Calculated properties

BEEF-vdW + harmonic transition-state theory on rescaled rev-vdW-DF2 geometries and vibrations gives subsurface N migration toward the (100) surface of Mo (N areal density 1.3 nm⁻², from the energetically preferred site 2.15–4.3 Å below the surface to that in the top 2.15 Å) (remark: the same calculation in rev-vdW-DF2 missed its lab check) a log10 of the rate constant in s⁻¹ (200 °C) of 3.4, a log10 of the rate constant in s⁻¹ (300 °C) of 5.1 and a log10 of the rate constant in s⁻¹ (400 °C) of 6.3. r²SCAN+rVV10 + harmonic transition-state theory on rescaled rev-vdW-DF2 geometries and vibrations gives inward migration of atomic oxygen at the (10-10) surface of ruthenium (3 O adatoms per cell (4.3 per nm²), the least tightly bound one going from its lowest-energy adsorbed state to its lowest-energy absorbed state up to 2.15 Å deep, the rest staying on the surface) (remark: not checked against measurements; rough, as the saddle is mainly a motion of other atoms; the saddle leads to a state with another adatom moved) a log10 of the rate constant in s⁻¹ (200 °C) of -23.2, a log10 of the rate constant in s⁻¹ (300 °C) of -16.9 and a log10 of the rate constant in s⁻¹ (400 °C) of -12.4. BEEF-vdW + harmonic transition-state theory on rescaled rev-vdW-DF2 geometries and vibrations predicts that outward diffusion of H at the Pd(111) surface (the most weakly bound atom of an adsorbed layer of 10.1 H atoms/nm² (6 per cell), with the others left on the surface, from its most stable site up to 2.15 Å deep to that on the surface, no tunneling) (remark: not checked against measurements) has a log10 of the rate constant in s⁻¹ (200 °C) of 11.7, a log10 of the rate constant in s⁻¹ (300 °C) of 11.9 and a log10 of the rate constant in s⁻¹ (400 °C) of 12.0. transition-state theory on r²SCAN+rVV10 predicts that the reaction Si-N + H2 → Si-H + H-N of one molecule with one Si-N bond in amorphous Hf2Si2O5N2 (at one 1.68 Å bond picked as typical, with the attacked Si bonded to 2 O and 2 N, and the leaving N to 2 Si and 1 Hf at angles of 126° and 134° to the bond) (remark: not checked against measurements; a learned potential made the glass; the search is unsure in glasses with a metal; the attacked bond doesn't fully break; a higher saddle may lie on the way; no tunnelling or back reaction) has a log10 of the rate constant in s⁻¹ (once the molecule is beside the bond, 400 °C) of -1.4, a log10 of the rate per bond in s⁻¹ (in equilibrium with the gas at 1 bar, 400 °C) of -14.4, a log10 of the rate constant in s⁻¹ (once the molecule is beside the bond, 900 °C) of 4.1 and a log10 of the rate per bond in s⁻¹ (in equilibrium with the gas at 1 bar, 900 °C) of -5.6. transition-state theory on r²SCAN+rVV10 gives the reaction Zn-O + NH3 → Zn-NH2 + H-O of one molecule with one Zn-O bond in amorphous InGaZnO4 (at one 1.97 Å bond picked for a low transition state, with the attacked Zn bonded to 5 O, and the leaving O to 2 Zn, 1 Ga and 1 In at angles of 91°, 104° and 148° to the bond) (remark: not checked against measurements; a learned potential made the glass; other bonds change too; may be several orders of magnitude too high; the search is unsure in glasses with a metal; includes the molecule's move from another atom, where it may react more easily; the attacked bond doesn't fully break; a higher saddle may lie on the way; no tunnelling or back reaction) a log10 of the rate constant in s⁻¹ (once the molecule is beside the bond, 25 °C) of 2.9. rev-vdW-DF2 + harmonic transition-state theory predicts that S out-diffusion at Si-terminated NbSi2(10-12) (θ_S = 1.0 nm⁻², IS: lowest subsurface minimum at depth ≤ 2.15 Å, FS: lowest on-surface minimum) (remark: not checked against measurements; a host atom moved far off its site; metastable, as a structure with a displaced host atom lies over 1 eV lower; a lower route may have been missed; rough, as the saddle is mainly a motion of other atoms; the saddle leads to a state with a displaced host atom) has a log10 of the rate constant in s⁻¹ (200 °C) of 10.5, a log10 of the rate constant in s⁻¹ (300 °C) of 10.9 and a log10 of the rate constant in s⁻¹ (400 °C) of 11.2. RPBE + harmonic transition-state theory on rescaled rev-vdW-DF2 geometries and vibrations gives nitrogen outdiffusion at silicon-terminated tetragonal WSi2(112) (4.8 N/nm² adlayer (4 per cell), initial state: weakest-bound atom at its most stable site up to 2.15 Å deep, final state: at its most stable surface site, others adsorbed throughout) (remark: not checked against measurements; the saddle leads to a state with a displaced host atom) a log10 of the rate constant in s⁻¹ (200 °C) of 11.8, a log10 of the rate constant in s⁻¹ (300 °C) of 11.9 and a log10 of the rate constant in s⁻¹ (400 °C) of 12.1. r²SCAN+rVV10 + harmonic transition-state theory on rescaled rev-vdW-DF2 geometries and vibrations predicts that outward diffusion of N at the Al/Ni-terminated NiAl(110) surface (the most weakly bound atom of an adsorbed layer of 10.0 N atoms/nm² (7 per cell), with the others left on the surface, from its most stable site 2.15 to 4.3 Å deep to that up to 2.15 Å deep) (remark: not checked against measurements; the layer reconstructs the surface, and other reconstructions may be lower) has a log10 of the rate constant in s⁻¹ (200 °C) of 12.6, a log10 of the rate constant in s⁻¹ (300 °C) of 12.6 and a log10 of the rate constant in s⁻¹ (400 °C) of 12.7.